First-principles data

Ca(La) in La2 Pt3 Rh1 Si4 in C222, no. 21 (1 of 6 replaced) was studied in PBEsol, where its energy of substitution equals 0.82 eV.